Computed values

| compound | case | theory | remark | result |
|---|---|---|---|---|
| dissociation of adsorbed CH2CCH(CH2)O into adsorbed CH2CH(O)CCH and H on Ir(100) | - | rev-vdW-DF2 | this method missed its lab check | activation barrier from the adsorbed reactant 0.35 eV |
| CpRu(CO)2Et* → CpRu(CO)2(CHCH3)* + H* on Ru(0001) with 5.0 C2H5 per nm² preadsorbed | supercell area of 1.59 nm² | r2SCAN+rVV10//rev-vdW-DF2 | the same calculation in rev-vdW-DF2 missed its lab check on clean surfaces' barriers; the layer rearranges into a higher form than its reference, and a lower one may exist; the search may have missed a lower arrangement of the layer | activation barrier from the adsorbed reactant 0.56 eV |
| dissociation of adsorbed CH3OH into adsorbed CH2OH and H on Rh(100) | - | optB88-vdW//rev-vdW-DF2 | the same calculation in rev-vdW-DF2 missed its lab check | activation barrier from the adsorbed reactant 0.58 eV; energy of the transition state relative to the gas-phase reactant -0.13 eV |
| HI* dissociation into H* and I* on CH2CHCH2-covered Mo(110) (CH2CHCH2 coverage 2.7 nm⁻²) | supercell area of 1.12 nm² | optB88-vdW//rev-vdW-DF2 | the same calculation in rev-vdW-DF2 missed its lab check on clean surfaces' barriers | activation barrier from the adsorbed reactant 0.30 eV; reverse activation barrier from the separately adsorbed products 2.77 eV |